When N on O's site in cubic Y2O3 in Ia-3 (charge -1, C1 symmetry) is calculated with HSE06 at r2SCAN's lattice, the average N–Y bond length over 4 bonds to the defect N is 2.233 Å.